{"formula": "Ta5Fe", "sg": "C2/m", "xc": "PET-OMat-S (machine-learned potential)", "shear modulus (Hill average) [GPa]": 51.30, "Young's modulus (Hill average) [GPa]": 141.4, "Poisson's ratio (Hill average)": 0.378, "longitudinal speed of sound in a polycrystal [km/s]": 4.088, "transverse speed of sound in a polycrystal [km/s]": 1.811, "elastic Debye temperature [K]": 236.7}
{"formula": "Ge5Si", "sg": "P21", "xc": "PET-OMAD-S (machine-learned potential)", "shear modulus (Hill average) [GPa]": 35.71, "Young's modulus (Hill average) [GPa]": 88.88, "Poisson's ratio (Hill average)": 0.244, "Vickers hardness (empirical estimate) [GPa]": 5.393, "longitudinal speed of sound in a polycrystal [km/s]": 4.382, "transverse speed of sound in a polycrystal [km/s]": 2.549}
{"formula": "GdYPd6In", "sg": "P3m1", "xc": "MACE-MPA-0 (machine-learned potential)", "shear modulus (Hill average) [GPa]": 20.02, "Young's modulus (Hill average) [GPa]": 56.28, "highest zone-centre vibration of the computed cell [cm⁻¹]": 241.2, "energy of mixing from Gd2Pd6In and Y2Pd6In in the P-3m1 structure [meV/atom]": 0.876, "Poisson's ratio (Hill average)": 0.405, "longitudinal speed of sound in a polycrystal [km/s]": 3.637}
{"formula": "AlIn3Se10", "sg": "P1", "xc": "PET-MAD-S 1.6+D3(BJ) (machine-learned potential)", "shear modulus (Hill average) [GPa]": 9.34, "Young's modulus (Hill average) [GPa]": 24.08, "highest zone-centre vibration of the computed cell [cm⁻¹]": 403.3, "energy of mixing from In2Se5 and Al2Se5 in the Cc structure [meV/atom]": 7.275, "Poisson's ratio (Hill average)": 0.289}
{"formula": "BaPdAg2", "sg": "R-3m", "xc": "PET-MAD-S 1.6 (machine-learned potential)", "shear modulus (Hill average) [GPa]": 18.58, "Young's modulus (Hill average) [GPa]": 49.60, "elastic constant C11 [GPa]": 115.5, "elastic constant C12 [GPa]": 50.93, "elastic constant C13 [GPa]": 15.21, "elastic constant C33 [GPa]": 77.55}
{"formula": "LaCuRhGe2", "sg": "I-4m2", "xc": "PET-OMAD-S (machine-learned potential)", "shear modulus (Hill average) [GPa]": 41.27, "Young's modulus (Hill average) [GPa]": 109.8, "elastic constant C11 [GPa]": 153.4, "elastic constant C12 [GPa]": 79.02, "elastic constant C13 [GPa]": 87.15, "elastic constant C33 [GPa]": 158.5}
{"formula": "InGa2As2Sb", "sg": "Imm2", "xc": "MACE-MPA-0 (machine-learned potential)", "shear modulus (Hill average) [GPa]": 23.47, "Young's modulus (Hill average) [GPa]": 60.67, "Poisson's ratio (Hill average)": 0.293, "Vickers hardness (empirical estimate) [GPa]": 3.544, "longitudinal speed of sound in a polycrystal [km/s]": 3.897, "transverse speed of sound in a polycrystal [km/s]": 2.110}
{"formula": "Y2GeSb", "sg": "Cmcm", "xc": "PET-OMAD-S (machine-learned potential)", "shear modulus (Hill average) [GPa]": 36.98, "Young's modulus (Hill average) [GPa]": 93.96, "Poisson's ratio (Hill average)": 0.270, "longitudinal speed of sound in a polycrystal [km/s]": 4.388, "transverse speed of sound in a polycrystal [km/s]": 2.462, "elastic Debye temperature [K]": 277.8}